First-principles data

formula & symmetry & theory & result \\
\hline
B2 Co5 Fe1 Sc2 & P4/mbm & DFT-r2SCAN & EFG tensor eigenvalue V$_{zz}$ for Sc 2.95 ×10²¹ V/m²; scandium electric field gradient (EFG) asymmetry parameter 0.80; magnitude of C$_Q$(Sc) 15.7 MHz; position of the highest-frequency peak in the scandium NQR spectrum 3.13 MHz; EFG tensor eigenvalue V$_{zz}$ for Fe -0.60 ×10²¹ V/m²; iron electric field gradient (EFG) asymmetry parameter 0.00 \\
La4NiAu3 & Pmm2 & DFT-r2SCAN & EFG tensor eigenvalue V$_{zz}$ for Ni -2.15 ×10²¹ V/m²; nickel electric field gradient (EFG) asymmetry parameter 0.01; magnitude of C$_Q$(Ni) 8.41 MHz; position of the highest-frequency peak in the nickel NQR spectrum 4.21 MHz \\
In7 Ir2 La1 & I4/mmm & DFT-r2SCAN & EFG tensor eigenvalue V$_{zz}$ for La 2.94 ×10²¹ V/m²; lanthanum electric field gradient (EFG) asymmetry parameter 0.00; magnitude of C$_Q$(La) 14.7 MHz; position of the highest-frequency peak in the lanthanum NQR spectrum 3.14 MHz \\
Fe4Al3B2 & P4/mmm & DFT-r2SCAN & EFG tensor eigenvalue V$_{zz}$ for B 0.53 ×10²¹ V/m²; boron electric field gradient (EFG) asymmetry parameter 0.04; magnitude of C$_Q$(B) 0.521 MHz; position of the highest-frequency peak in the boron NQR spectrum 0.261 MHz \\
silver hexacyanocobaltate (Ag$_3$Co(CN)$_6$) & P-31m & DFT-r2SCAN & EFG tensor eigenvalue V$_{zz}$ for C -5.37 ×10²¹ V/m²; carbon electric field gradient (EFG) asymmetry parameter 0.02; EFG tensor eigenvalue V$_{zz}$ for N -4.21 ×10²¹ V/m²; nitrogen electric field gradient (EFG) asymmetry parameter 0.03; magnitude of C$_Q$(N) 2.08 MHz; position of the highest-frequency peak in the nitrogen NQR spectrum 1.58 MHz \\
YAg3Al2 & Cmcm & DFT-r2SCAN & EFG tensor eigenvalue V$_{zz}$ for Y 1.47 ×10²¹ V/m²; yttrium electric field gradient (EFG) asymmetry parameter 0.72; EFG tensor eigenvalue V$_{zz}$ for Al -0.88 ×10²¹ V/m²; aluminum electric field gradient (EFG) asymmetry parameter 0.62; magnitude of C$_Q$(Al) 3.10 MHz; position of the highest-frequency peak in the aluminum NQR spectrum 0.873 MHz \\
Gd1 O9 Ta3 & Pnma & DFT-r2SCAN & EFG tensor eigenvalue V$_{zz}$ for Gd 18.6 ×10²¹ V/m²; gadolinium electric field gradient (EFG) asymmetry parameter 0.65; magnitude of C$_Q$(Gd) 572 MHz; position of the highest-frequency peak in the gadolinium NQR spectrum 306 MHz \\
C$_{19}$H$_{16}$FN$_3$O & P-1 & r2SCAN+rVV10 & EFG tensor eigenvalue V$_{zz}$ for O -17.0 ×10²¹ V/m²; oxygen electric field gradient (EFG) asymmetry parameter 0.04; magnitude of C$_Q$(O) 10.6 MHz; position of the highest-frequency peak in the oxygen NQR spectrum 3.16 MHz; EFG tensor eigenvalue V$_{zz}$ for F 27.1 ×10²¹ V/m²; fluorine electric field gradient (EFG) asymmetry parameter 0.26 \\
BaSc2Bi2O & P4/mmm & r2SCAN+rVV10 & EFG tensor eigenvalue V$_{zz}$ for O -1.94 ×10²¹ V/m²; oxygen electric field gradient (EFG) asymmetry parameter 0.00; magnitude of C$_Q$(O) 1.20 MHz; position of the highest-frequency peak in the oxygen NQR spectrum 0.360 MHz \\
Ag1 Ba1 Cd2 & Cmcm & DFT-r2SCAN & EFG tensor eigenvalue V$_{zz}$ for Cd -4.66 ×10²¹ V/m²; cadmium electric field gradient (EFG) asymmetry parameter 0.07 \\
Al1 Cs10 O5 & Pnnm & r2SCAN+rVV10 & EFG tensor eigenvalue V$_{zz}$ for Al 0.27 ×10²¹ V/m²; aluminum electric field gradient (EFG) asymmetry parameter 0.96; magnitude of C$_Q$(Al) 0.947 MHz; position of the highest-frequency peak in the aluminum NQR spectrum 0.252 MHz \\
Ag3Ga3Sn & P63/mmc & DFT-r2SCAN & EFG tensor eigenvalue V$_{zz}$ for Ag 1.69 ×10²¹ V/m²; silver electric field gradient (EFG) asymmetry parameter 0.75; EFG tensor eigenvalue V$_{zz}$ for Ga -4.15 ×10²¹ V/m²; gallium electric field gradient (EFG) asymmetry parameter 0.50; magnitude of C$_Q$(Ga) 17.1 MHz; position of the highest-frequency peak in the gallium NQR spectrum 8.92 MHz \\
As1 Pd1 Sr1 & P6$_3$/mmc & DFT-r2SCAN & EFG tensor eigenvalue V$_{zz}$ for Sr -2.01 ×10²¹ V/m²; strontium electric field gradient (EFG) asymmetry parameter 0.00; magnitude of C$_Q$(Sr) 14.8 MHz; position of the highest-frequency peak in the strontium NQR spectrum 2.47 MHz; EFG tensor eigenvalue V$_{zz}$ for As -11.9 ×10²¹ V/m²; arsenic electric field gradient (EFG) asymmetry parameter 0.00 \\
Ca1 Cr1 Ge2 O6 & P2$_1$/c & r2SCAN+U & EFG tensor eigenvalue V$_{zz}$ for Ca -3.42 ×10²¹ V/m²; calcium electric field gradient (EFG) asymmetry parameter 0.27; magnitude of C$_Q$(Ca) 3.38 MHz; position of the highest-frequency peak in the calcium NQR spectrum 0.718 MHz; EFG tensor eigenvalue V$_{zz}$ for Cr -2.66 ×10²¹ V/m²; chromium electric field gradient (EFG) asymmetry parameter 0.18 \\
NaTl2InI6 & R3 & r2SCAN+rVV10 & EFG tensor eigenvalue V$_{zz}$ for Na 0.20 ×10²¹ V/m²; sodium electric field gradient (EFG) asymmetry parameter 0.00; magnitude of C$_Q$(Na) 0.506 MHz; position of the highest-frequency peak in the sodium NQR spectrum 0.253 MHz; EFG tensor eigenvalue V$_{zz}$ for In 0.37 ×10²¹ V/m²; indium electric field gradient (EFG) asymmetry parameter 0.00 \\
Ag5Sb & Amm2 & DFT-r2SCAN & EFG tensor eigenvalue V$_{zz}$ for Sb 8.56 ×10²¹ V/m²; antimony electric field gradient (EFG) asymmetry parameter 0.89; magnitude of C$_Q$(Sb) 112 MHz; position of the highest-frequency peak in the antimony NQR spectrum 30.2 MHz \\
Ag3 Pt1 Sn4 Sr2 & P-4m2 & DFT-r2SCAN & EFG tensor eigenvalue V$_{zz}$ for Sr -0.75 ×10²¹ V/m²; strontium electric field gradient (EFG) asymmetry parameter 0.73; magnitude of C$_Q$(Sr) 5.50 MHz; position of the highest-frequency peak in the strontium NQR spectrum 0.876 MHz \\
O9 Sb3 Y1 & P2$_1$/m & DFT-r2SCAN & EFG tensor eigenvalue V$_{zz}$ for Y -3.72 ×10²¹ V/m²; yttrium electric field gradient (EFG) asymmetry parameter 0.82 \\
K2LaNb5O15 & P4/mbm & DFT-r2SCAN & EFG tensor eigenvalue V$_{zz}$ for K 1.58 ×10²¹ V/m²; potassium electric field gradient (EFG) asymmetry parameter 0.51; magnitude of C$_Q$(K) 2.31 MHz; position of the highest-frequency peak in the potassium NQR spectrum 1.20 MHz; EFG tensor eigenvalue V$_{zz}$ for La 1.08 ×10²¹ V/m²; lanthanum electric field gradient (EFG) asymmetry parameter 0.00 \\
Bi1 Ir1 O6 Sr2 & P2$_1$/c & DFT-r2SCAN & EFG tensor eigenvalue V$_{zz}$ for Sr -4.13 ×10²¹ V/m²; strontium electric field gradient (EFG) asymmetry parameter 0.24; magnitude of C$_Q$(Sr) 30.4 MHz; position of the highest-frequency peak in the strontium NQR spectrum 5.05 MHz; EFG tensor eigenvalue V$_{zz}$ for Bi 6.44 ×10²¹ V/m²; bismuth electric field gradient (EFG) asymmetry parameter 0.61 \\
Ag2 F6 Ga1 K1 & P2$_1$/c & DFT-r2SCAN & EFG tensor eigenvalue V$_{zz}$ for Ga -1.93 ×10²¹ V/m²; gallium electric field gradient (EFG) asymmetry parameter 0.38; magnitude of C$_Q$(Ga) 7.97 MHz; position of the highest-frequency peak in the gallium NQR spectrum 4.08 MHz \\
Hf(P2S6)2 & I41/a & DFT-r2SCAN & EFG tensor eigenvalue V$_{zz}$ for Hf 1.08 ×10²¹ V/m²; hafnium electric field gradient (EFG) asymmetry parameter 0.00; magnitude of C$_Q$(Hf) 88.0 MHz; position of the highest-frequency peak in the hafnium NQR spectrum 18.9 MHz; EFG tensor eigenvalue V$_{zz}$ for P -3.27 ×10²¹ V/m²; phosphorus electric field gradient (EFG) asymmetry parameter 0.60 \\
Bi1 Ca1 O5 V1 & P-1 & DFT-r2SCAN & EFG tensor eigenvalue V$_{zz}$ for Ca -1.29 ×10²¹ V/m²; calcium electric field gradient (EFG) asymmetry parameter 0.94; magnitude of C$_Q$(Ca) 1.27 MHz; position of the highest-frequency peak in the calcium NQR spectrum 0.246 MHz; EFG tensor eigenvalue V$_{zz}$ for Bi -71.7 ×10²¹ V/m²; bismuth electric field gradient (EFG) asymmetry parameter 0.38 \\
As4 Hf1 Ni1 Pd3 Ti1 Zr1 & Pm & DFT-r2SCAN & EFG tensor eigenvalue V$_{zz}$ for Hf 11.0 ×10²¹ V/m²; hafnium electric field gradient (EFG) asymmetry parameter 0.97; magnitude of C$_Q$(Hf) 897 MHz; position of the highest-frequency peak in the hafnium NQR spectrum 173 MHz; EFG tensor eigenvalue V$_{zz}$ for Zr -2.67 ×10²¹ V/m²; zirconium electric field gradient (EFG) asymmetry parameter 0.02 \\
Co1 Ni1 O4 Rh1 & P4$_1$22 & r2SCAN+U & EFG tensor eigenvalue V$_{zz}$ for Ni -0.68 ×10²¹ V/m²; nickel electric field gradient (EFG) asymmetry parameter 0.71; magnitude of C$_Q$(Ni) 2.65 MHz; position of the highest-frequency peak in the nickel NQR spectrum 1.43 MHz; EFG tensor eigenvalue V$_{zz}$ for Co -0.72 ×10²¹ V/m²; cobalt electric field gradient (EFG) asymmetry parameter 0.07 \\
F7 La1 Zr1 & P2$_1$ & DFT-r2SCAN & EFG tensor eigenvalue V$_{zz}$ for La -6.92 ×10²¹ V/m²; lanthanum electric field gradient (EFG) asymmetry parameter 0.94; magnitude of C$_Q$(La) 34.5 MHz; position of the highest-frequency peak in the lanthanum NQR spectrum 6.68 MHz; EFG tensor eigenvalue V$_{zz}$ for Zr 1.46 ×10²¹ V/m²; zirconium electric field gradient (EFG) asymmetry parameter 0.78 \\
O6 Sr2 W1 Y1 & C2/m & r2SCAN+U & EFG tensor eigenvalue V$_{zz}$ for Sr -3.57 ×10²¹ V/m²; strontium electric field gradient (EFG) asymmetry parameter 0.13; magnitude of C$_Q$(Sr) 26.3 MHz; position of the highest-frequency peak in the strontium NQR spectrum 4.38 MHz; EFG tensor eigenvalue V$_{zz}$ for Y 4.11 ×10²¹ V/m²; yttrium electric field gradient (EFG) asymmetry parameter 0.90 \\
SrGdCuSe2S & Cmcm & DFT-r2SCAN & EFG tensor eigenvalue V$_{zz}$ for Sr 1.95 ×10²¹ V/m²; strontium electric field gradient (EFG) asymmetry parameter 0.88; magnitude of C$_Q$(Sr) 14.4 MHz; position of the highest-frequency peak in the strontium NQR spectrum 2.24 MHz; EFG tensor eigenvalue V$_{zz}$ for Gd -1.60 ×10²¹ V/m²; gadolinium electric field gradient (EFG) asymmetry parameter 0.95 \\
Ag2 In3 Ti3 & Immm & DFT-r2SCAN & EFG tensor eigenvalue V$_{zz}$ for Ag 0.67 ×10²¹ V/m²; silver electric field gradient (EFG) asymmetry parameter 0.29 \\
Ag14 Al1 Sn1 & Amm2 & DFT-r2SCAN & EFG tensor eigenvalue V$_{zz}$ for Al 0.54 ×10²¹ V/m²; aluminum electric field gradient (EFG) asymmetry parameter 0.22; magnitude of C$_Q$(Al) 1.92 MHz; position of the highest-frequency peak in the aluminum NQR spectrum 0.570 MHz \\
Cu1 Mg2 Ni3 & R-3m & DFT-r2SCAN & EFG tensor eigenvalue V$_{zz}$ for Mg -0.21 ×10²¹ V/m²; magnesium electric field gradient (EFG) asymmetry parameter 0.00; magnitude of C$_Q$(Mg) 0.994 MHz; position of the highest-frequency peak in the magnesium NQR spectrum 0.298 MHz; EFG tensor eigenvalue V$_{zz}$ for Ni -3.65 ×10²¹ V/m²; nickel electric field gradient (EFG) asymmetry parameter 0.80 \\
Ba4 I3 P1 & Cmmm & r2SCAN+rVV10 & EFG tensor eigenvalue V$_{zz}$ for P -0.68 ×10²¹ V/m²; phosphorus electric field gradient (EFG) asymmetry parameter 0.37 \\